Simulation summary

We ran DFT-HSE06 on In at the Pd position in tetragonal PdNiGe (space group P4/nmm) (12.5% In) and found that its density of states within about 0.4 eV of the Fermi level is 0.294 states/eV per atom.
When trigonal MnFe$_2$Ni (space group P3m1) is calculated with DFT-PBEsol, the density of states within about 0.4 eV of the Fermi level is 1.315 states/eV per atom, the spin polarisation near the Fermi level is -4.00 % and the largest spin moment on one atom is 1.095 μB.
When As at the In position in cubic Pd$_3$In (space group Pm-3m) (1 in 8) is calculated with DFT-PBEsol, the density of states within about 0.4 eV of the Fermi level is 0.725 states/eV per atom.
We ran HSE06+D3(BJ) on Al substituting for Sn (site 1 of 3) in Sn3PtS5Te3 (space group Cm) (1 in 6) and found that its density of states within about 0.4 eV of the Fermi level is 0.088 states/eV per atom.